CaRh4In8 (I4/mmm) / r²SCAN / rigidity modulus 46.3 GPa / Young's modulus E 122 GPa / lateral contraction ratio ν 0.31 / density 8.86 g/cc / hydrostatic bulk modulus 109 GPa / universal anisotropy 0.19
LaRh (Cmcm) / r²SCAN / rigidity modulus 19.4 GPa / Young's modulus E 53.7 GPa / lateral contraction ratio ν 0.39 / density 8.50 g/cc / hydrostatic bulk modulus 77.9 GPa / universal anisotropy 0.85